Q: What does rev-vdW-DF2 give for adsorbed N2O on Mo(110) (cyclopentadienyl precoverage 2.3 nm⁻²) (1.75 nm² surface supercell) (remark: this method missed its lab check on clean surfaces; an adsorbed state may be short-lived; it may split as it lands)?
A: The surface binding energy of the adsorbate, Eb (negative if bound) is -3.26 eV.

Q: What does r²SCAN+rVV10 give for W(CO)6 adsorbate on the clean (111) surface of nickel (molecular adsorption, coverage 1.20 nm⁻²) (remark: this method missed its lab check; at best metastable, as a reacted form is lower in r2SCAN+rVV10)?
A: The adsorption energy, negative when adsorption is favourable is -2.77 eV.

Task: estimate the r²SCAN+rVV10//rev-vdW-DF2 result for atomic F adsorbed on Ru(0001) precovered with 3.9 O per nm² (1.02 nm² cell) (remark: the same calculation in rev-vdW-DF2 missed its lab check on clean surfaces).
Answer: surface binding energy of the adsorbate, Eb (negative if bound) -4.10 eV and coverage-induced change in adsorption energy from the clean surface (positive if weaker) 0.12 eV

Task: estimate the ωB97M-V//r²SCAN+rVV10 result for pyridine adsorbed on α-cristobalite SiO2(101) with 4.9 NH2 per nm² (molecular adsorption, coverage 0.61 nm⁻²) (remark: not checked against measurements; the surface is metastable, as it has a lower form).
Answer: adsorption energy, negative when adsorption is favourable -0.56 eV

Task: estimate the optB88-vdW//rev-vdW-DF2 result for AlI3 adsorbed on the Al/Cu-terminated (001) surface of η2-CuAl, indexed with b < c < a (remark: the same calculation in rev-vdW-DF2 missed its lab check).
Answer: surface binding energy of the adsorbate, Eb (negative if bound) -2.61 eV and reaction energy of formation from solid aluminum, gaseous HI and gaseous H2 -5.56 eV

Task: estimate the ωB97M-V//r²SCAN+rVV10 result for pyridine adsorbed on β-Si3N4(0001) with 6.0 Si-H and 6.0 NH per nm² (molecular adsorption, coverage 0.67 nm⁻²) (remark: not checked against measurements).
Answer: adsorption energy, negative when adsorption is favourable -0.55 eV

Task: estimate the RPBE//rev-vdW-DF2 result for H2 adsorbed on (110)-oriented, Al/Ir-terminated IrAl after prior adsorption of 2.9 N(CH3)2 per nm² (1.02 nm² surface supercell) (remark: the same calculation in rev-vdW-DF2 missed its lab check on clean surfaces).
Answer: surface binding energy of the adsorbate, Eb (negative if bound) 0.00 eV

Task: estimate the r²SCAN+rVV10 result for CF4 adsorbed on GaN(0001) with OH on 3/4 of the top Ga atoms and H2O on the remaining 1/4 (molecular adsorption, coverage 0.95 nm⁻²) (remark: not checked against measurements; the slab has an unscreened polarization field; the surface is metastable, as it has a lower form).
Answer: adsorption energy, negative when adsorption is favourable -0.23 eV

Q: What does r²SCAN+rVV10 give for MeOH adsorbed on Si(100)-(2×1), with one Br on each dimer atom (molecular adsorption, coverage 0.85 nm⁻²) (remark: not checked against measurements)?
A: The adsorption energy, negative when adsorption is favourable is -0.27 eV.

Task: estimate the rev-vdW-DF2 result for AlH(CH3)2 adsorbed on Al-terminated RuAl(100) precovered with 1.9 tmm per nm² (1.07 nm² cell, tmm: trimethylenemethane) (remark: this method missed its lab check on clean surfaces).
Answer: surface binding energy of the adsorbate, Eb (negative if bound) -1.99 eV and coverage-induced change in adsorption energy from the clean surface (positive if weaker) 0.00 eV

Task: estimate the optB88-vdW//rev-vdW-DF2 result for Al(CH2CHCH2)(CH3CH(CH2)CH3)2 adsorbed on the Al-terminated (100) surface of NiAl (remark: the same calculation in rev-vdW-DF2 missed its lab check).
Answer: surface binding energy of the adsorbate, Eb (negative if bound) -3.18 eV and reaction energy of formation from solid aluminum, gaseous CH4 and gaseous H2 5.05 eV

Q: What does r²SCAN+rVV10 give for SF6 adsorbed on hydroxylated bixbyite Y2O3(111) with 3.1 × 10¹⁴ bridging OH per cm² (molecular adsorption, coverage 0.52 nm⁻²) (remark: not checked against measurements; at best metastable, as a reacted form is lower in r2SCAN+rVV10)?
A: The adsorption energy, negative when adsorption is favourable is -0.46 eV.

Q: What does rev-vdW-DF2 give for SiH3N(CH3)2 adsorbed on Co/Si-terminated CoSi(100) precovered with 3.4 CO per nm² (1.17 nm² cell) (remark: this method missed its lab check on clean surfaces; an adsorbed state may be short-lived; it may split as it lands)?
A: The surface binding energy of the adsorbate, Eb (negative if bound) is -2.26 eV.

Task: estimate the rev-vdW-DF2 result for SiH3CH3* on CsCl-structured RuSi(110), Ru/Si-terminated, precovered with 14.4 Si nm⁻² (0.97 nm² surface supercell) (remark: this method missed its lab check on clean surfaces).
Answer: surface binding energy of the adsorbate, Eb (negative if bound) -0.30 eV

Task: estimate the rev-vdW-DF2 result for Al(CH3)3/Al3Ti(110) (Al-terminated, Al precoverage 17.1 nm⁻²) (1.4 nm² surface supercell) (remark: this method missed its lab check on clean surfaces).
Answer: surface binding energy of the adsorbate, Eb (negative if bound) -0.70 eV

Task: estimate the r²SCAN+rVV10 result for SiMe3Cl adsorbed on diamond(111), with one H on each top C atom (coverage 1.14 per nm², intact) (remark: not checked against measurements).
Answer: adsorption energy, negative when adsorption is favourable -0.34 eV

Q: What does ωB97M-V//r²SCAN+rVV10 give for EtOH adsorbed on hydroxylated MgO(111), with 13.1 bridging OH per nm² (molecular adsorption, coverage 1.09 nm⁻²) (remark: not checked against measurements)?
A: The adsorption energy, negative when adsorption is favourable is -0.61 eV.

Q: What does rev-vdW-DF2//r²SCAN+rVV10 give for SiMe3(NHSiMe3) adsorbed on bare rutile TiO2(110) (molecular adsorption, coverage 0.87 nm⁻²) (remark: not checked against measurements; depends on the slab's thickness)?
A: The adsorption energy, negative when adsorption is favourable is -1.09 eV.

Task: estimate the optB88-vdW//rev-vdW-DF2 result for SiH4 adsorbed on Ni-terminated δ-Ni2Si(100) (axes b < a < c) precovered with 2.9 PF3 per nm² (1.05 nm² cell) (remark: the same calculation in rev-vdW-DF2 missed its lab check on clean surfaces).
Answer: surface binding energy of the adsorbate, Eb (negative if bound) -1.55 eV and coverage-induced change in adsorption energy from the clean surface (positive if weaker) -0.01 eV

Q: What does RPBE//rev-vdW-DF2 give for adsorbed N2H4 on Rh(111) (cyclopentadienyl precoverage 1.9 nm⁻²) (1.57 nm² surface supercell) (remark: the same calculation in rev-vdW-DF2 missed its lab check on clean surfaces)?
A: The surface binding energy of the adsorbate, Eb (negative if bound) is -0.39 eV.

Q: What does rev-vdW-DF2 give for TaCl5 on the clean Ti-terminated TiN(111) surface (molecular adsorption, coverage 1.08 nm⁻²) (remark: the same calculation in r2SCAN+rVV10 missed its lab check; at best metastable, as a reacted form is lower in r2SCAN+rVV10)?
A: The adsorption energy, negative when adsorption is favourable is -6.15 eV.

Task: estimate the RPBE//rev-vdW-DF2 result for TiCl4 adsorbed on Si-terminated C54-TiSi2(111) precovered with 17.6 H per nm² (1.36 nm² cell) (remark: the same calculation in rev-vdW-DF2 missed its lab check on clean surfaces; the surface itself rearranges; the layer has a lower arrangement that the search missed; the search may have missed a lower arrangement of the layer; may include a further rebuilding of the surface).
Answer: surface binding energy of the adsorbate, Eb (negative if bound) 0.37 eV

Task: estimate the r²SCAN+rVV10//rev-vdW-DF2 result for SiH2I2 adsorbed on Si-terminated tetragonal MoSi2(112) precovered with 5.6 I per nm² (1.24 nm² cell) (remark: the same calculation in rev-vdW-DF2 missed its lab check on clean surfaces; the surface itself rearranges; the search may have missed a lower arrangement of the layer).
Answer: surface binding energy of the adsorbate, Eb (negative if bound) -0.54 eV and coverage-induced change in adsorption energy from the clean surface (positive if weaker) 0.11 eV

Q: What does optB88-vdW//rev-vdW-DF2 give for Ni(dmap)2 adsorbed on Al-terminated Ni2Al3(10-11) (dmap: 1-dimethylamino-2-propoxide) (remark: the same calculation in rev-vdW-DF2 missed its lab check)?
A: The surface binding energy of the adsorbate, Eb (negative if bound) is -5.60 eV and the formation energy with Ni(s), CH4(g), H2O(g), NH3(g) and H2(g) as reference species is 3.95 eV.